Pb4SCl6 (Imm2): calculated and measured properties

### Density
| source | value | notes |
|---|---|---|
| r2SCAN+rVV10 | 6.11 g/cm³ | calculated |
| measured | 6.08 g/cm³ | orthorhombic, directly measured |

### Band gap
| source | value | notes |
|---|---|---|
| r2SCAN+rVV10 | 2.70 eV | calculated |
| HSE06 | 3.12 eV | calculated |
| DD-RSH-CAM with spin-orbit coupling | 3.23 eV | calculated |
| measured | 2.5 eV | optical gap, Pb4SeBr6 type, reflection spectra |